Computed values

LiBSiO4 (I-4) / PBE0@PBE / computed minimum vertical band gap: 9.781 eV
orthorhombic ZnGeN2 (Pna21) / PBE / total energy with respect to the P21/c structure: -69.84 meV atom⁻¹
tungsten molybdenum sulfide W2MoS6, atomically thin sheet / PBEsol / EA: 3.97 eV
GaScSi2O7 (No. 5), under an applied pressure of 10 GPa / PBEsol / a: 6.252 Å / b-axis lattice constant: 8.080 Å / lattice parameter c: 4.569 Å / D_calc: 4.148 g/cc / avg. NN distance r_NN: 1.688 Å / shortest Ga nearest-neighbour distance: 1.932 Å
yttrium thallium bromide YTlBr4 (No. 65), uniaxial strain ε = +1.5% along [001] / PBEsol / relative permittivity ε_r (electronic contribution, averaged over directions): 3.840
MnFeCo2 (P2/m) / PBEsol / computed band-gap energy: 0.00 eV
lead tin selenide Pb2SnSe4 (No. 40), using the Pb2SnS4 cell parameters / PBE0@PBE / computed minimum vertical band gap: 2.375 eV
niobium vanadium germanide Nb8V2Ge7 (No. 162) / PBE / a: 7.789 Å / lattice parameter c: 5.310 Å
InB3N3As (Pmm2) / PBE+D3(BJ) (remark: doubtful) / b-axis lattice constant: 6.829 Å
calcium iridium oxide CaIrO3 (No. 63) / PW91 / density of states within about 0.2 eV of the Fermi energy: 0.612 states/eV per atom
intermetallic CoCu (No. 166), uniaxial strain ε = +0.75% along [11-20] / LDA / magnetization M: 0.77 μB/atom
Ga7N2P5 (No. 160) / PET-OMat-S (machine-learned potential) / C44: 45.97 GPa
Zn2Cd2S3Se (No. 156) / PBEsol / Debye temperature from elastic constants: 251.9 K
potassium copper arsenide K2CuAs (No. 63), under an applied pressure of 4.5 GPa / PET-MAD-S 1.6 (machine-learned potential) / average volume per atom: 24.0 A^3/atom
intermetallic YSc (No. 187), uniaxial strain ε = -0.75% along [0001] / PBE / density of states within about 0.2 eV of the Fermi energy: 1.864 states/eV per atom / ⟨v_F⟩: 2.668 10⁵ m/s
Ag2In (Pmm2), +2.4% biaxial strain in the (100) plane / PBE / average volume per atom: 20.7 A^3/atom
sodium niobium oxide Na3NbO8 (No. 121), -1% (001) biaxial strain / PET-OMAD-S (machine-learned potential) / average volume per atom: 12.2 A^3/atom
Ga5P2As2Sb (No. 8), under biaxial strain of -4.5% in the (001) plane, other dimensions fixed / PBEsol / computed minimum vertical band gap: 0.812 eV
TiSiO4 (No. 82) / PBEsol (remark: doubtful) / hole eff. mass (directional harmonic avg.): 1.647 m0
Pb5Se2Te3 (No. 12), under biaxial strain of +1% in the (001) plane, other dimensions fixed / LDA (remark: doubtful: the gap is so narrow that the bands may be inverted) / electron effective mass m*: 0.11 m0
ScInBN3 (No. 8) / PBEsol / average volume per atom: 11.3 A^3/atom
Zr3GeO8 (No. 65) / HSE06 / computed band-gap energy: 4.00 eV
Mn2PI (No. 166) / PBEsol (remark: not the ground state) / average volume per atom: 17.3 A^3/atom
Li4ReO4 (I4/m) / PBEsol / magnetization M: 0.01 μB/atom